[r2SCAN] AlGaTe2 [P4/nmm], (001) plane strained biaxially by -0.5%: energy relative to the unstrained structure = 0.352 meV/atom, mean biaxial stress (tension positive) = -0.633 GPa
[PET-OMAD-S+D3(BJ) (machine-learned potential)] P4S9 [P2_1/c], uniaxially strained by +2% along [100], zero transverse strain: energy relative to the unstrained structure = 0.770 meV/atom, stress along the uniaxial loading direction (positive for tension) = 0.529 GPa
[PET-OMat-S (machine-learned potential)] LaYScGaC [Pmmm], (001) plane strained biaxially by +1.6%: energy relative to the unstrained structure = 5.540 meV/atom, mean biaxial stress (tension positive) = 2.385 GPa
[MACE-MPA-0+D3(BJ) (machine-learned potential)] C4H10N2O4 [P212121], -0.5% biaxial strain in the (001) plane: energy relative to the unstrained structure = 0.064 meV/atom, mean biaxial stress (tension positive) = -0.245 GPa
[PET-OMat-S (machine-learned potential)] La5PSb4 [I4/mmm], (001) plane strained biaxially by +3.6%: energy relative to the unstrained structure = 32.62 meV/atom, mean biaxial stress (tension positive) = 3.931 GPa
[SevenNet-0 (machine-learned potential)] Y2CuZn4Ga3 [P-4m2], (100) plane strained biaxially by -2%: energy relative to the unstrained structure = 2.945 meV/atom, mean biaxial stress (tension positive) = -1.355 GPa
[MACE-MPA-0 (machine-learned potential)] ZrPdAuIn [F-43m], +2% biaxial strain in (111), no Poisson relaxation: energy relative to the unstrained structure = 12.12 meV/atom, mean biaxial stress (tension positive) = 4.846 GPa
[PET-OMat-S (machine-learned potential)] ZrTiPd2Si4 [Pm], (001) plane strained biaxially by -0.75%: energy relative to the unstrained structure = 1.094 meV/atom, mean biaxial stress (tension positive) = -1.497 GPa
[PET-MAD-S 1.6 (machine-learned potential)] WSe3O12 [C2], uniaxial [001] strain of +1%: energy relative to the unstrained structure = 0.760 meV/atom, stress along the uniaxial loading direction (positive for tension) = 2.555 GPa
[PET-OMat-S (machine-learned potential)] WMo2S6, 2D sheet, ε_biax = +3% in plane: energy relative to the unstrained structure = 24.38 meV/atom, mean in-plane 2D stress (positive = tensile) = 4.274 N/m
[PBEsol] InAl3Sb3As [P3m1], (11-20) plane strained biaxially by -1%: energy relative to the unstrained structure = 1.756 meV/atom, mean biaxial stress (tension positive) = -0.993 GPa
[SevenNet-l3i5 (machine-learned potential)] Cu5AuSn2 [Amm2], (001) plane strained biaxially by -2.25%: energy relative to the unstrained structure = 2.778 meV/atom, mean biaxial stress (tension positive) = -0.995 GPa
[PET-OMAD-S (machine-learned potential)] MnP-type WP, uniaxial [010] strain of -0.75%: energy relative to the unstrained structure = 0.505 meV/atom, stress along the uniaxial loading direction (positive for tension) = -1.515 GPa
[PBEsol] CuHg2AlSe4 [Cm], uniaxially strained by +2% along [001], zero transverse strain: energy relative to the unstrained structure = 1.965 meV/atom, stress along the uniaxial loading direction (positive for tension) = 1.308 GPa
[SevenNet-0 (machine-learned potential)] corundum-type Mg4Ta2O9, +3% biaxial strain in (11-20), no Poisson relaxation: energy relative to the unstrained structure = 19.92 meV/atom, mean biaxial stress (tension positive) = 8.928 GPa
[PBEsol] YPd5Al4 [P4/mmm], uniaxial [100] strain of -0.75% (remark: doubtful: the k-mesh, or the interpolation on it, may be too coarse): energy relative to the unstrained structure = 0.316 meV/atom, stress along the uniaxial loading direction (positive for tension) = -0.948 GPa
[PET-MAD-S 1.6 (machine-learned potential)] SnC9Si2 [P-4m2], uniaxial [110] strain of +1.2%: energy relative to the unstrained structure = 1.428 meV/atom, stress along the uniaxial loading direction (positive for tension) = 4.612 GPa
[rVV10] C2N4O4Te3 [C2/c], uniaxial [100] strain of +1%: energy relative to the unstrained structure = 0.178 meV/atom, stress along the uniaxial loading direction (positive for tension) = 0.307 GPa
[MACE-MPA-0 (machine-learned potential)] Cu2HgSiO4 [Pmn2_1], uniaxial [010] strain of -0.75%: energy relative to the unstrained structure = 0.108 meV/atom, stress along the uniaxial loading direction (positive for tension) = -0.382 GPa
[PET-MAD-S 1.6 (machine-learned potential)] BaSrAgCuO4 [Pmmm], +3.6% [100]/[001] shear strain: energy relative to the unstrained structure = 2.239 meV/atom, shear stress = 1.360 GPa
[PET-OMat-S (machine-learned potential)] V5Te4 [I4/m], +2.25% [001]/[110] shear strain: energy relative to the unstrained structure = -4.053 meV/atom, shear stress = 0.769 GPa
[r2SCAN] UFe4Si4 [I4/m], (001) plane strained biaxially by +1.2% (remark: not the ground state; doubtful): energy relative to the unstrained structure = 2.896 meV/atom, mean biaxial stress (tension positive) = 2.594 GPa
[PET-OMat-S (machine-learned potential)] V3Pd2Pt [P4/mmm], uniaxially strained by +2.4% along [110], zero transverse strain: energy relative to the unstrained structure = 6.710 meV/atom, stress along the uniaxial loading direction (positive for tension) = 6.173 GPa
[LDA] TaFeGa5 [P4/mmm], (001) plane strained biaxially by -1.5%: energy relative to the unstrained structure = 3.917 meV/atom, mean biaxial stress (tension positive) = -3.153 GPa
[LDA] C3Si [Pmma], (001) plane strained biaxially by +4.5%: energy relative to the unstrained structure = 58.24 meV/atom, mean biaxial stress (tension positive) = 24.34 GPa
[r2SCAN] Ta5Mn3 [P4/mmm], +2.25% uniaxial strain along [001], other dimensions held (remark: doubtful): energy relative to the unstrained structure = 9.182 meV/atom
[PET-OMat-S (machine-learned potential)] URuGa [P-62m], uniaxial [0001] strain of +0.75%: energy relative to the unstrained structure = 0.385 meV/atom, stress along the uniaxial loading direction (positive for tension) = 0.932 GPa
[PBEsol] In4N3P [Cm], (001) plane strained biaxially by +1.6%: energy relative to the unstrained structure = 4.307 meV/atom, mean biaxial stress (tension positive) = 2.648 GPa
[PET-OMat-S (machine-learned potential)] GeSn11 [P31m], +4.5% [0001]/[1-100] shear strain: energy relative to the unstrained structure = 4.266 meV/atom, shear stress = 0.864 GPa
[rVV10] ScOI [C2/m], -3% biaxial strain in (100), no Poisson relaxation (remark: doubtful: two programs disagree under rVV10): energy relative to the unstrained structure = 21.47 meV/atom
[PBEsol] Mg2Mo4NiRh5 [I4/mmm], +1% biaxial strain in the (001) plane (remark: doubtful): energy relative to the unstrained structure = 2.991 meV/atom
[r2SCAN] Sc3GaAl4N8 [Cm], (010) plane strained biaxially by +1%: energy relative to the unstrained structure = 2.222 meV/atom, mean biaxial stress (tension positive) = 3.130 GPa